formula	space group	system	method	⟨dNN⟩ [Å]	distance from phosphorus to the closest atom in its first coordination shell [Å]	longest center-to-vertex distance in the P coordination polyhedron [Å]
InGa₃P₂As₂	R3m, no. 160	+1.12% [0001]/[1-100] shear strain	HSE06	2.433	2.370	2.549